First-principles data

formula; symmetry; functional; N(E) within ~0.2 eV of E_F [states/eV per atom]; single-crystal elastic constant C11 [GPa]; single-crystal elastic constant C12 [GPa]; single-crystal elastic constant C13 [GPa]; single-crystal elastic constant C33 [GPa]; single-crystal elastic constant C44 [GPa]
intermetallic Mo2CrMn3; R-3m, #166; HSE; 0.905; 409.0; 239.9; 266.0; 442.8; 62.04